{"compound": "trigonal TaSn3S8", "space_group": "P-3m1", "system": "ε_biax = -1.5% in the (0001) plane, all other strains zero", "method": "OFR2", "density of states N(E) averaged over approximately EF ± 0.4 eV [states/eV per atom]": 0.165}
{"compound": "triclinic Ca2LaRuO6", "space_group": "P-1", "method": "vdW-DF-cx", "largest local spin magnetic moment μ_spin [μ_B]": 1.889}
{"compound": "orthorhombic Ag3Au5Al6", "space_group": "Amm2", "method": "r²SCAN", "longest Al bond length in the first coordination shell [Å]": 3.452}
{"compound": "orthorhombic HfSn2SiO8", "space_group": "Pmm2", "method": "PBEsol", "reciprocal of the direction-averaged inverse hole effective mass [m_e]": 1.929, "relative energy vs. Immm ordering [meV atom⁻¹]": 19.03}
{"compound": "tetragonal UNi2B2C", "space_group": "I4/mmm", "system": "ε_[110] = +1.5%, uniaxial", "method": "PBEsol", "density of states N(E) averaged over approximately EF ± 0.4 eV [states/eV per atom]": 1.012, "largest local spin magnetic moment μ_spin [μ_B]": 1.051, "strain energy [meV atom⁻¹]": 2.676, "uniaxial normal stress (compression negative) [GPa]": 5.132}
{"compound": "cubic MnAu2Sn", "space_group": "Fm-3m", "system": "ε_[111] = -1.5%, uniaxial", "method": "MACE-MPA-0 (machine-learned potential)", "strain energy [meV atom⁻¹]": 0.758, "uniaxial normal stress (compression negative) [GPa]": -0.915}
{"compound": "orthorhombic V2O5", "space_group": "Pnma", "measured": "V2O5 (Pmmn): band gap 2.1 eV", "method": "HSE06", "calculated bandgap energy [eV]": 3.54}
{"compound": "tetragonal Co4Ga", "space_group": "I4/m", "system": "ferromagnetic (001) planes stacked antiferromagnetically", "method": "r²SCAN", "remark": "doubtful: it relaxed to a cell whose proportions differ from the given one's by over 8%", "density of states N(E) averaged over approximately EF ± 0.4 eV [states/eV per atom]": 0.974, "largest local spin magnetic moment μ_spin [μ_B]": 1.611, "ΔE vs. the FM-initialized calculation [meV per Co atom]": 217.2}
{"compound": "Fe6GaAl", "space_group": "P4/mmm", "method": "r²SCAN", "unit cell dimension a [Å]": 3.638, "c-axis length [Å]": 7.300, "volumetric mass density [g/cc]": 7.422, "average nearest-neighbor distance [Å]": 2.572}
{"compound": "tetragonal YAuAg", "space_group": "I4mm", "method": "RPA@r2SCAN", "remark": "doubtful: it includes the strain energy of another functional's geometry", "ΔHf [eV/atom]": -0.63}
{"compound": "orthorhombic Co8InSiAl6", "space_group": "Fmmm", "method": "r²SCAN", "density of states N(E) averaged over approximately EF ± 0.4 eV [states/eV per atom]": 0.419, "DOS spin polarization near EF [%]": 42.26, "largest local spin magnetic moment μ_spin [μ_B]": 0.554}
{"compound": "CoAgSb6", "space_group": "R-3", "method": "HISS+SOC", "volume [Å³/atom]": 24.1}
{"compound": "monoclinic Zr2Ni2Cu", "space_group": "C2/c", "method": "PBEsol", "lowest zone-center optical phonon frequency (negative if imaginary) [1/cm]": 80.88}
{"compound": "Pt3PdIn2", "space_group": "P4/mmm", "method": "PBEsol", "remark": "doubtful: the cell is unstable against strain in DFT", "Voigt–Reuss–Hill shear modulus [GPa]": 34.53, "isotropic Young's modulus in the Voigt–Reuss–Hill (VRH) scheme [GPa]": 97.63, "single-crystal elastic constant C11 [GPa]": 199.8, "single-crystal elastic constant C12 [GPa]": 177.2, "single-crystal elastic constant C13 [GPa]": 180.7, "single-crystal elastic constant C33 [GPa]": 225.8}
{"compound": "tetragonal Ni9Al2Si", "space_group": "P4/mmm", "system": "6 GPa", "method": "r²SCAN", "calculated bandgap energy [eV]": 0.00}
{"compound": "orthorhombic Ba2IrCuCd4", "space_group": "Amm2", "method": "MS1", "density of states N(E) averaged over approximately EF ± 0.2 eV [states/eV per atom]": 0.494}